DFT results

Q: What does GGA-PBEsol give for a neutral oxygen vacancy (next to 3 Sn) in CdGa2SnO6 (space group P-3m1) (30-atom supercell, referenced to the pure elements)?
A: The E_form is 3.65 eV.

Task: estimate the SevenNet-l3i5 (machine-learned potential) result for a neutral F interstitial in bct C (space group I4/mmm) (32-atom cell, from the pure elements).
Answer: E_form 5.03 eV